First-principles data

HSE06 predicts that Sr3NbN3 in P63/m has a theoretical band-gap energy of 1.43 eV.